Computed values

## CaYRhPd intermetallic [F-43m], Au substituting for Pd (Au<sub>Pd</sub>), 1 in 8
MACE-MPA-0 (machine-learned potential) results
substitution energy: 0.0 eV

## yttrium silicide (YSi<sub>3</sub>) [I4/mmm], Mo substituting for Y (Mo<sub>Y</sub>) (12-fold site), 1 in 8
PBEsol results
substitution energy: 3.1 eV

## Al<sub>2</sub>BiP [I-42d], Si substituting for P (Si<sub>P</sub>), 1 in 8
PET-MAD-S 1.6 (machine-learned potential) results
substitution energy: 1.7 eV

## 1T-niobium diselenide, Re substituting for Nb (Re<sub>Nb</sub>), 1 in 9
optB88-vdW results
substitution energy: 1.6 eV